First-principles data

Task: estimate the HSE06 on r2SCAN geometries result for a Ga atom (with a share of the trapped electrons; neighbours O at 1.82, 1.85, 1.90 and 1.91 Å; nearest metal Ga at 2.80 Å; 2.4 Å from the defect) at an O vacancy (charge 0; the missing O was bonded to 3 Ga; nearest metals Ga at 1.5 Å, Ga at 1.8 Å, Ga at 2.4 Å, Zn at 3.2 Å and Ga at 3.5 Å) in amorphous gallium-zinc oxide (5:1 Ga:Zn) (remark: such values missed their lab check; a learned potential made the glass; the sign means little, as η is near 1).
Answer: ⁷¹Ga quadrupolar coupling constant C_Q 18.2 MHz and quadrupole asymmetry parameter η 0.93

Q: What does DFT-r2SCAN give for a Ga atom (bonded to 4 O; 2.88 Å from the defect) at interstitial H (charge -1; as H on metal; nearest metals Ga at 1.6 Å, Ga at 1.8 Å, Ga at 2.9 Å, Ga at 3.1 Å and In at 3.2 Å) in amorphous In-Ga oxide (In:Ga = 1:2) (remark: such values missed their lab check; a learned potential made the glass; usually not the lowest form at this charge; includes a lasting rearrangement of the glass; the sign means little, as η is near 1)?
A: The ⁷¹Ga quadrupolar coupling constant C_Q is -7.9 MHz and the quadrupole asymmetry parameter η is 0.95.

Task: estimate the HSE06 on r2SCAN geometries result for a Ga atom (bonded to 4 O; 3.39 Å from the defect) at an O vacancy holding one H (charge +1; as H on metal; the missing O was bonded to 1 Ga and 3 Zn; nearest metals Ga at 1.8 Å, Zn at 2.1 Å, Zn at 2.4 Å, Zn at 2.5 Å and In at 3.2 Å) in amorphous mixed oxide of indium, gallium and zinc in the atomic proportions 3:2:1 (remark: such values missed their lab check; a learned potential made the glass).
Answer: ⁷¹Ga quadrupolar coupling constant C_Q 22.8 MHz

Q: What does HSE06 on r2SCAN geometries give for a Ga atom (bonded to 5 O; to 4 O without the defect; 3.27 Å from the defect) at interstitial H (charge -1; as a hydroxyl; nearest metals Ga at 2.6 Å, In at 2.7 Å, Ga at 2.8 Å, Ga at 2.9 Å and Ga at 3.2 Å) in amorphous indium-gallium oxide (1:5 In:Ga) (remark: such values missed their lab check; a learned potential made the glass; metals trap two of the electrons, and in HSE06 such forms are almost never as stable as charge +1; includes a lasting rearrangement of the glass)?
A: The ⁷¹Ga quadrupolar coupling constant C_Q is -17.5 MHz.

Task: estimate the HSE06 on r2SCAN geometries result for a Ga atom (bonded to 4 O at 1.83 to 1.93 Å) in amorphous In-Ga-Zn oxide (In:Ga:Zn = 1:4:1) (defect-free, quenched sample 5) (remark: such values missed their lab check; a learned potential made the glass; the sign means little, as η is near 1).
Answer: ⁷¹Ga quadrupolar coupling constant C_Q -16.1 MHz

Q: What does DFT-r2SCAN give for a Ga atom (bonded to 4 O; 2.42 Å from the defect) at an O vacancy (charge +2; the missing O was bonded to 2 Ga and 1 Zn; nearest metals Zn at 1.8 Å, Ga at 2.0 Å, Ga at 2.4 Å, Ga at 3.0 Å and Zn at 3.2 Å) in amorphous gallium-zinc oxide (1:1 Ga:Zn) (remark: such values missed their lab check; a learned potential made the glass; the sign means little, as η is near 1)?
A: The ⁷¹Ga quadrupolar coupling constant C_Q is 22.7 MHz and the quadrupole asymmetry parameter η is 0.92.

Task: estimate the HSE06 on r2SCAN geometries result for a Ga atom (bonded to 5 O at 1.84 to 2.10 Å) in amorphous gallium-zinc oxide (2:1 Ga:Zn) (defect-free, quenched sample 8) (remark: such values missed their lab check; a learned potential made the glass).
Answer: ⁷¹Ga quadrupolar coupling constant C_Q -19.2 MHz

Q: What does LAK on r2SCAN geometries give for a Ga atom (bonded to 4 O; 3.10 Å from the defect) at an O vacancy with one H 4.1 Å away (charge -1; as H on metal; the missing O was bonded to 1 In and 2 Ga; the metals nearest to the vacant site are In at 1.6 Å, In at 1.6 Å, In at 2.9 Å, In at 3.2 Å and Ga at 3.5 Å) in amorphous indium-gallium oxide (2:1 In:Ga) (remark: such values missed their lab check; a learned potential made the glass; metals trap two of the electrons, and in HSE06 such forms are almost never as stable as charge +1)?
A: The ⁷¹Ga quadrupolar coupling constant C_Q is 15.8 MHz.

Q: What does DFT-r2SCAN give for a Ga atom (bonded to 5 O at 1.87 to 1.98 Å) (the higher in coupling of 2 such) in amorphous form of Ga₂O₃ (defect-free, quenched sample 6) (remark: such values missed their lab check; a learned potential made the glass)?
A: The ⁷¹Ga quadrupolar coupling constant C_Q is 19.0 MHz and the quadrupole asymmetry parameter η is 0.59.

Task: estimate the HSE06 on r2SCAN geometries result for a Ga atom (bonded to 4 O at 1.81 to 1.89 Å) (the 2nd highest in coupling of 3 such) in amorphous mixed oxide of indium, gallium and zinc in the atomic proportions 2:3:1 (defect-free, quenched sample 4) (remark: such values missed their lab check; a learned potential made the glass).
Answer: ⁷¹Ga quadrupolar coupling constant C_Q -19.3 MHz

Q: What does HSE06 on r2SCAN geometries give for a Ga atom (neighbours O at 1.87, 1.88, 2.12 and 2.16 Å; H at 1.59 Å; nearest metal Zn at 3.00 Å; 1.59 Å from the defect) at an O vacancy holding one H (charge +1; as H on metal; the missing O was bonded to 1 In and 2 Ga; nearest metals Ga at 1.8 Å, In at 2.3 Å, Zn at 2.8 Å, Zn at 2.8 Å and Zn at 3.1 Å) in amorphous mixed oxide of indium, gallium and zinc in the atomic proportions 1:2:1 (remark: such values missed their lab check; a learned potential made the glass)?
A: The ⁷¹Ga quadrupolar coupling constant C_Q is 31.0 MHz and the quadrupole asymmetry parameter η is 0.51.

Task: estimate the HSE06 on r2SCAN geometries result for a Ga atom (bonded to 4 O; 3.92 Å from the defect) at an O vacancy with one H 2.6 Å away (charge -1; as H on metal; the missing O was bonded to 4 Zn; the metals nearest to the vacant site are Zn at 1.5 Å, Zn at 1.6 Å, Zn at 1.8 Å, Zn at 2.1 Å and Zn at 3.5 Å) in amorphous gallium-zinc oxide (1:2 Ga:Zn) (remark: such values missed their lab check; a learned potential made the glass; metals trap two of the electrons, and in HSE06 such forms are almost never as stable as charge +1; the sign means little, as η is near 1).
Answer: ⁷¹Ga quadrupolar coupling constant C_Q 13.5 MHz